Simulation summary

PBE+U run on orthorhombic RbV₃F₁₀ (Pmma) finished: net magnetization = 0.00 Bohr magnetons per atom
PBE run on hexagonal Co₂PI (P6̄m2), in the unit cell of Mn₂PI (remark: doubtful) finished: net magnetization = 0.61 Bohr magnetons per atom
PBE+U run on trigonal In₄V₂O₇ (P3̄m1) finished: net magnetization = 0.00 Bohr magnetons per atom
HSE06 run on rhombohedral CuFeSn₂O₆ (R3) finished: net magnetization = 0.50 Bohr magnetons per atom